First-principles data

Compound & Symmetry & Theory & Result \\
\hline
orthorhombic CsTaB2O6 & No. 31 & r2SCAN & largest longitudinal e 0.64 C/m²; largest longitudinal g 102 mV m/N; largest clamped film e31f 1.05 C/m²; largest harvesting figure 10.9 GPa \\
orthorhombic SrLa3MgAlO8 & No. 38 & r2SCAN & largest longitudinal e 0.53 C/m²; largest longitudinal d 2.7 pC/N; largest shear d 5.1 pC/N; size of hydrostatic d 1.1 pC/N; largest longitudinal g 8.4 mV m/N; largest thickness coupling k2 0.3 % \\
Na2BaSi2O6 & P21 & r2SCAN & largest longitudinal e 0.22 C/m²; largest longitudinal d 3.6 pC/N; largest shear d 6.4 pC/N; size of hydrostatic d 1.2 pC/N; largest longitudinal g 46.7 mV m/N; largest thickness coupling k2 0.7 % \\
hexagonal potassium disulfide (K2S2) & No. 189 & r²SCAN+rVV10 and r²SCAN & largest longitudinal e 0.05 C/m²; largest longitudinal d 2.5 pC/N; largest shear d 5.0 pC/N; size of hydrostatic d 0.0 pC/N; largest longitudinal g 60.5 mV m/N; largest thickness coupling k2 0.1 % \\
orthorhombic La4O4SeS2 & No. 38 & r2SCAN & largest longitudinal e 0.54 C/m²; largest longitudinal d 20.5 pC/N; largest shear d 52.5 pC/N; size of hydrostatic d 0.3 pC/N; largest longitudinal g 113 mV m/N; largest thickness coupling k2 1.6 % \\
double half-Heusler Ti2Ni2InSb & - & r2SCAN & largest longitudinal e 0.87 C/m²; largest longitudinal d 6.2 pC/N; largest shear d 11.0 pC/N; size of hydrostatic d 0.0 pC/N; largest longitudinal g 22.5 mV m/N; largest thickness coupling k2 1.2 % \\
orthorhombic MgZn2O3 & No. 44 & r2SCAN & largest longitudinal e 0.94 C/m²; largest longitudinal d 6.5 pC/N; largest shear d 11.2 pC/N; size of hydrostatic d 0.2 pC/N; largest longitudinal g 85.7 mV m/N; largest thickness coupling k2 5.3 % \\
orthorhombic CdSb2 & No. 33 & r²SCAN+rVV10 and r²SCAN & largest longitudinal e 0.07 C/m²; largest longitudinal d 2.8 pC/N; largest shear d 5.3 pC/N; size of hydrostatic d 0.7 pC/N; largest longitudinal g 23.6 mV m/N; largest thickness coupling k2 0.1 % \\
tetragonal MgInAlSe4 & No. 82 & r²SCAN+rVV10 and r²SCAN & largest longitudinal e 0.26 C/m²; largest longitudinal d 5.1 pC/N; largest shear d 10.7 pC/N; size of hydrostatic d 0.0 pC/N; largest longitudinal g 67.8 mV m/N; largest thickness coupling k2 1.3 % \\
rhombohedral BiMg2RhO6 & No. 146 & r2SCAN & largest longitudinal e 0.43 C/m²; largest longitudinal d 1.6 pC/N; largest shear d 2.6 pC/N; size of hydrostatic d 2.6 pC/N; largest longitudinal g 10.0 mV m/N; largest thickness coupling k2 0.4 % \\
tetragonal AgMg2GaTe4 & No. 121 & r²SCAN+rVV10 and r²SCAN & largest longitudinal e 0.10 C/m²; largest longitudinal d 2.6 pC/N; largest shear d 5.4 pC/N; size of hydrostatic d 0.0 pC/N; largest longitudinal g 32.8 mV m/N; largest thickness coupling k2 0.2 % \\
KCu2NbSe4 & Ama2 & r²SCAN+rVV10 and r²SCAN & largest longitudinal e 0.27 C/m²; size of hydrostatic d 1.7 pC/N; largest longitudinal g 108 mV m/N; largest clamped film e31f 0.43 C/m² \\
rhombohedral Ag3AuS2 & No. 155 & r2SCAN & largest longitudinal e 0.10 C/m²; size of hydrostatic d 0.0 pC/N; largest thickness coupling k2 0.1 %; largest clamped film e31f 0.22 C/m²; largest harvesting figure 0.4 GPa \\
rhombohedral MnTi3V2(PO4)6 & No. 146 & r²SCAN+U and HSE06 & largest longitudinal e 0.68 C/m²; largest longitudinal d 4.4 pC/N; largest shear d 4.0 pC/N; size of hydrostatic d 3.3 pC/N; largest longitudinal g 43.2 mV m/N; largest thickness coupling k2 2.6 % \\
AgInGeS4 & I-4 & r²SCAN+rVV10 and r²SCAN & largest longitudinal e 0.30 C/m²; largest longitudinal d 8.2 pC/N; largest shear d 22.7 pC/N; size of hydrostatic d 0.0 pC/N; largest longitudinal g 99.0 mV m/N; largest thickness coupling k2 1.8 % \\